DFT results

| Formula | Symmetry | Method | Result |
|---|---|---|---|
| tetragonal Ca2 Hg1 N1 Sb1 | P4/mmm | r2SCAN | density 6.336 g/cm³; mean distance to the nearest neighbour 2.557 Å; lattice constant a 4.903 Å; lattice constant c 4.541 Å; mean distance from the Hg site to its 2 nearest neighbours 2.271 Å |
| orthorhombic Nb3 Pd2 Zr5 | Amm2 | PBEsol | density 8.263 g/cm³; mean distance to the nearest neighbour 2.858 Å; lattice constant a 3.893 Å; lattice constant b 4.411 Å; lattice constant c 22.18 Å; mean distance from Nb to its 14 nearest neighbours 3.170 Å |
| tetragonal Ag1 O4 P1 Zn1 | I-4 | r2SCAN | density 4.701 g/cm³; mean distance to the nearest neighbour 1.721 Å; lattice constant a 4.894 Å; lattice constant c 7.911 Å; mean distance from the P site to its 4 nearest neighbours 1.543 Å |
| MgSrZnN2 | I4mm | r2SCAN | density 4.199 g/cm³; mean distance to the nearest neighbour 2.003 Å; lattice constant a 3.629 Å; lattice constant c 12.33 Å; mean distance from the Mg site to its 5 nearest neighbours 2.502 Å |